Simulation summary

## L12 CrPt3
r²SCAN results
DOS within ~0.4 eV of E_F: 1.089 states/eV per atom
spin polarisation of the electronic states near the Fermi level: 50.86 %
maximum spin magnetic moment on a single atom: 3.170 μ_B
orbital magnetic moment μ_L of the most magnetic species: 0.154 μ_B
experiment: ordered moment = 2.22 μB (for Cr, 300 K, ordered alloy)

## Ti6Pt7Al16 (Fm-3m), Al-site Ga (13-fold site), 1/16 substitution
mBEEF results
DOS within ~0.4 eV of E_F: 0.294 states/eV per atom

## BaSrUCoO6 (F-43m)
HSE results
magnetization M: 0.30 μB/atom

## In5As3Sb2 (C2/m)
LDA results
DOS within ~0.4 eV of E_F: 0.544 states/eV per atom

## YRhGa (Pnma), neutral Ga antisite on the Rh site, supercell size: 24 atoms, reference: pure elements
HSE results
remark: doubtful: it includes the strain energy of another functional's geometry
E_f: 0.89 eV

## SrNiCu2(11-20) surface (R-3m), thickness t = 8.2 Å
GGA-PBEsol results
specific surface energy: 1.25 J/m^2

## BaSrPtO3 (C2/m), (100) surface, 19.4 Å film
HSE results
ionization potential (IP): 2.92 eV

## Zr4CuC2N(11-20) surface (R-3m), thickness t = 4.9 Å
GGA-PBEsol results
DOS within ~0.2 eV of E_F: 0.524 states/eV per atom

## Ru2Ni (Cmcm), (001) surface, 6.3 Å film
GGA-PBEsol results
theoretical energy gap: 0.00 eV

## SrRhO6At(11-20) surface (P312), thickness t = 5.4 Å
r²SCAN results
specific surface energy: 0.69 J/m^2

## Na2SrO2 (P-3m1), neutral vacant Na site, 45-site supercell
optB88-vdW results
theoretical largest energy gap near the Fermi level: 2.894 eV
theoretical energy gap between occupied and unoccupied states: 0.000 eV

## LaVNiP2(100) surface (I-4m2), thickness t = 3.8 Å
r²SCAN results
maximum spin magnetic moment on a single atom: 1.921 μ_B

## SrHgO2 (R-3m), Hg-site In, 1/7 substitution
GGA-PBEsol results
cell spin magnetic moment: 0.932 μ_B
maximum spin magnetic moment on a single atom: 0.170 μ_B

## CaLaNi4Ge2 (P-6m2)
r²SCAN results
DOS within ~0.4 eV of E_F: 0.602 states/eV per atom

## GaB4P4Sb (I-4), neutral Sb antisite on the P site, supercell size: 30 atoms, reference: pure elements
HSE results
remark: doubtful: it includes the strain energy of another functional's geometry
E_f: 1.94 eV

## Au2GaTe3 (Cc), Te-site I (site 3 of 3), 1/18 substitution
mBEEF results
DOS within ~0.4 eV of E_F: 0.358 states/eV per atom

## YV6Sn6 (P6/mmm)
LDA results
DOS within ~0.4 eV of E_F: 0.681 states/eV per atom

## Ti4Rh5Cu (P4/mmm), neutral vacant Rh site (site 1 of 3), supercell size: 40 atoms, reference: pure elements
BEEF-vdW results
remark: doubtful: it includes the strain energy of another functional's geometry
E_f: 2.01 eV

## Cd2ZnTe3 (C2), (100) surface, 13.5 Å film
PET-MAD-S 1.6 (machine-learned potential) results
specific surface energy: 0.31 J/m^2

## Mg2AgGaS4 (I-42m)
RS-DDH results
theoretical energy gap: 3.54 eV

## Pb2SnS3(010) surface (Imm2), thickness t = 8.8 Å
r²SCAN results
electron affinity (EA): 3.20 eV

## Mn2As2O7 (C2/m), (110) surface, 10.4 Å film
GGA-PBEsol results
remark: not the ground state
ionization potential (IP): 5.28 eV

## TiNbCAs (P-3m1), C-site N (next to 6 Nb), 1/8 substitution
optB88-vdW results
DOS within ~0.4 eV of E_F: 0.313 states/eV per atom

## Sr2TcO4, (001) film, about 13 Å thick
LDA results
DOS within ~0.2 eV of E_F: 0.338 states/eV per atom

## HfFe4Pd (F-43m), neutral vacant Hf site, supercell size: 24 atoms, reference: pure elements
r2SCAN+rVV10 results
remark: doubtful: it includes the strain energy of another functional's geometry
E_f: 4.36 eV

## Sn3Ge8Si (P3m1), Si-site Ga, 1/4 substitution
r²SCAN results
lattice parameter along the a axis: 4.139 Å
cell parameter along the c axis: 20.66 Å
⟨d⟩ from the doped site to its 4 NNs: 2.483 Å
relative change in volume per atom: 0.008 %

## MoRh4(110) surface (I4/m), thickness t = 12.8 Å
SevenNet-l3i5 (machine-learned potential) results
specific surface energy: 1.80 J/m^2

## LaAg5 (F-43m), neutral Ag antisite on the La site, 24-site supercell
r2SCAN+D4 results
DOS within ~0.4 eV of E_F: 0.421 states/eV per atom

## SbSeCl, Se-site N in a sheet, 1/10 substitution
HSE results
remark: doubtful
cell spin magnetic moment: 1 μ_B

## ZrNi5B2 (Immm), (010) surface, 15.2 Å film
HSE results
vacuum work function: 4.06 eV

## Zr2WMoC4 (P2/m), neutral Zr vacancy (site 1 of 2), 32-atom cell, from the pure elements
r²SCAN results
E_f: 5.18 eV

## Ta2NbCo9 (R-3m)
GGA-PBEsol results
lattice parameter along the a axis: 5.091 Å
cell parameter along the c axis: 18.51 Å
density: 11.81 g/cc
avg. NN distance r_NN: 2.460 Å
shortest interatomic contact: 2.404 Å